r2SCAN+rVV10 run on Ag4SnSe5(01-1) slab [P-1, No. 2] finished: VBM depth below vacuum = 5.45 eV
r2SCANh run on BaMg8Cd3S12 [P1, No. 1] finished: heat of formation = -1.49 eV per atom
r²SCAN run on RuPt3 [P4/mmm, No. 123] finished: average volume per atom = 14.8 Å³/atom
HSE06 run on CuIn3P2Te2 [P-4m2, No. 115] finished: calculated VBM–CBM gap = 0.79 eV
r²SCAN run on Sn5O2(PO4)2 [P-1, No. 2] finished: heat of formation = -1.85 eV per atom
HSE06 run on BiInO4 [P2/c, No. 13] finished: total magnetic moment per atom = 0.00 μB/atom
r²SCAN run on Nb2C(210) slab [Fd-3m, No. 227] finished: work function Φ = 3.59 eV
r2SCAN+rVV10 run on Ru11TcO48 [P1, No. 1] finished: average volume per atom = 14.4 Å³/atom